crystal	symmetry	case	functional	remark	result
bare Ir(111)	-	band of the skeletal bend at N bonded to two C and two Ir (mixed with the antisymmetric Ir-N stretch of N bonded to two C and two Ir; skeletal bend at Ir bonded to 9 Ir and N; the 2nd highest in wavenumber of 3 such; one mode per cell) at the reacting site before the step NMe2* + H* → HNMe2 (earlier: HNMe2 dissociates at a bond to H), 1.0 nm² cell	rev-vdW-DF2	such values missed their lab check in r2SCAN+rVV10	vibrational frequency in the harmonic approximation 435 cm-1
(101)-oriented alpha-cristobalite SiO2 with 4.9 Q3 Si-OH surface sites per nm²	-	band of the Hf-O stretch of OH bonded to Hf (mixed with the bend of OH bonded to Hf; the lower in wavenumber of 2 such; one mode per cell) at the reacting site before the step O-Hf(C5H5)(OH)2* + H2O → O-Hf(OH)3* + CpH (earlier: HfCp(NMe2)3 binds at O-H and loses NMe2 as HNMe2, then H2O replaces the grafted group's NMe2 with OH, releasing HNMe2 (twice)), cell covering 1.6 square nanometres	r²SCAN+rVV10	not checked against measurements; less sure, as it couples to atoms that were held	out-of-plane IR intensity per cell 0.9 km/mol
exchange reaction InH2(CH3)(g) + BH3(g) → InH3(g) + BH2CH3(g)	-	-	PBE0-D3(BJ)//ωB97X-D3(BJ)	not checked against measurements	heat of reaction ΔH at 298 K -39.5 kJ mol⁻¹
SiO2 on Si3N4	-	N atom (bonded to 4 Si at 1.84 to 2.01 Å; 4.4 Å from the defect's centre; 5.3 Å into the amorphous Si3N4 from the other interface) at an N vacancy (charge +1; 6.2 Å into the amorphous Si3N4 from the interface) in a stack	PBEsol ΔSCF on HSE06 geometries	atoms' shifts narrowly missed their lab check; one small model of the interface	N 1s BE shift (reference: mean peak position inside the amorphous Si3N4, defect absent) 1.82 eV; initial-state contribution to the N 1s core-level shift relative to the mean line position inside defect-free amorphous Si3N4 2.20 eV; N 1s binding energy shift arising from final-state effects, relative to the average line inside the amorphous Si3N4 in the absence of the defect -0.38 eV
chlorine-passivated Si0.5Ge0.5(100)-2×1 surface (one Cl on each dimer atom)	-	surface Cl atom (bonded to Zn of the adsorbate; 0.8 Å below the adsorbate-free surface's top heavy atom) beside reacted ZnEt2 (split into C2H5ClZn (with Cl from the slab, on Cl) and C2H5 (on Ge)), at a coverage of 0.82/nm²	r²SCAN ΔSCF on r²SCAN+rVV10 geometries	its lab check passed, but had no case like this; one random arrangement of the alloy; other products may be lower	E_B(Cl 2p3/2) (adsorbate-free surface E_vac = 0, calibrated to one experimental line) 203.97 eV
O/W(110) (2×1), 0.5 ML in threefold hollow sites	-	band of the rock of CH3 bonded to N (mixed with the antisymmetric N-C stretch of CH3 bonded to N; the 3rd highest in wavenumber of 3 such; 2 modes per cell) at the reacting site after the step SiMe3(NMe2) → SiMe3* + NMe2*, cell covering 1.1 square nanometres	r²SCAN+rVV10	such values missed their lab check in r2SCAN+rVV10; the product may have lower forms	harmonic freq. (intensity-weighted avg.) 1098 cm-1
a-In-Ga-O (cation ratio In:Ga = 1:1)	-	O atom (bonded to 2 In and 1 Ga; 2.91 Å from the defect) at interstitial H (charge -1; as H on metal; nearest metals In at 1.8 Å, In at 2.0 Å, Ga at 3.1 Å, Ga at 3.5 Å and Ga at 3.7 Å)	DFT (r2SCAN)	such values missed their lab check; a learned potential made the glass; usually not the lowest form at this charge	¹⁷O quadrupole coupling constant (C_Q) 4.42 MHz; quadrupolar asymmetry 0.70
wurtzite ZnO(0001) with a bridging hydroxyl coverage of 5.6 OH/nm²	-	reaction O-ZnEt* + H2O2 → O-Zn(OEt)* + H2O (oxidant's insertion; following O-H* + ZnEt2 → O-ZnEt* + C2H6; the grafted Zn is bonded to one O and one OH of the surface), cell cross-section 1.08 nm² parallel to the surface	r²SCAN+rVV10	the polar slab has an unscreened field	change in zero-point energy on adsorption, before reaction 0.07 eV
HI/m-HfO2(-111) (clean surface)	-	non-dissociative adsorption, θ = 0.76 nm⁻²	r²SCAN+rVV10	at best metastable, as a reacted form is lower in r2SCAN+rVV10	slab deformation energy 0.07 eV; deformation energy of the adsorbate 0.00 eV; adsorbate-surface interaction energy E_int at the adsorbed geometry -0.63 eV; nonlocal vdW term of the adsorption energy -0.22 eV; ΔZPE_ads 0.04 eV; ω_max of the adsorbate (harmonic) 2260 cm-1
SiHCl2NH2 + NH3 → SiCl2(NH2)2 + H2 (gas-phase protonolysis)	-	-	transition-state theory with Eckart tunneling on r²SCAN-D4//ωB97X-D3(BJ)	the same calculation in ωB97M-V missed its lab check on rates	log₁₀ of the rate coefficient in cm³ molecule⁻¹ s⁻¹ at 100 °C in the high-pressure limit -29.7; log₁₀ of the rate coefficient in cm³ molecule⁻¹ s⁻¹ at 200 °C in the high-pressure limit -26.6; log₁₀ of the rate coefficient in cm³ molecule⁻¹ s⁻¹ at 300 °C in the high-pressure limit -24.5; log₁₀ of the rate coefficient in cm³ molecule⁻¹ s⁻¹ at 400 °C in the high-pressure limit -22.9
RuF adsorption on the Ru/Si-terminated CsCl-type RuSi(110) surface bearing 4.1 F per nm²	-	0.97 nm² of surface per periodic cell	rev-vdW-DF2	-	q_ads (Bader) -0.69 e; change in surface work function after adsorption 0.45 eV; ω_max of the adsorbate (harmonic) 631 cm-1
MgO	Fm-3m	Al on Mg's site next to Ga on Mg's site, in its lowest form at each charge	DFT (r2SCAN)	the pair may not be bound; not checked against measurements	lowest eigenvalue of the elastic dipole tensor in charge state +2, with the Fermi level at the VBM (positive for lattice expansion) -2.6 eV; second-largest principal value of the elastic dipole tensor P_ij at q = +2 with the Fermi level at the valence band edge (positive sign for expansion) -2.4 eV; maximum principal elastic dipole, charge +2, E_F − E_VBM = 0 (positive for expansion) -1.4 eV